Computed values

CuMg2TeO6 [P1], neutral Mg vacancy defect (VMg) (6-fold site), 30-atom supercell
functional: r2SCAN meta-GGA
remark: doubtful
net spin moment of the cell: 3 μB